orthorhombic arsenic pentoxide, manganese-for-arsenic substitution, 4a position with (x, y, z) = (0.12, 0.03, 0.28)
functional: HSE06
transition level above valence band (+1/0): 0.75 eV
transition level below conduction band (+1/0): 3.02 eV
transition level above valence band (0/-1): 2.40 eV
transition level below conduction band (0/-1): 1.37 eV
transition level above valence band (-1/-2): 3.31 eV
transition level below conduction band (-1/-2): 0.46 eV

terbium(III) sulfide in Pnma, nitrogen-for-sulfur substitution, 4c site (0.12, 0.25, 0.94), most favorable growth conditions for this defect
functional: r²SCAN with HSE06 band edges
formation energy with Fermi level at valence band top (charge +1): 1.11 eV
formation energy with Fermi level at valence band top (charge -1): 2.81 eV

CaIr₀.₅Pt₀.₅O₃ in Cmcm, random mixed crystal
functional: HSE06
computed band gap: 1.74 eV

La₂Ni₂SbAs(0001) surface in P-6m2, top layer a half layer of La, then NiAs
functional: r²SCAN
work function: 2.04 eV